crystal & symmetry & functional & remark & excess enthalpy over a mechanical mixture of R-3 SiSbTe3 and R-3 SiSbS3 [meV atom⁻¹] \\
\hline
ordered SiSbTe1.5S1.5 & P1, no. 1 & HSE06+D3(BJ) & doubtful: it includes the strain energy of another functional's geometry & 20.54 \\